GGA-PBEsol run on zinc blende GaSb, Al_i, charge state +1 (remark: from a small supercell, whose images affect the defect strongly; the host's gap nearly or wholly closes in this functional) finished: diagonal element of the isotropic on-site force-constant matrix of Al = 3.8 eV/Å²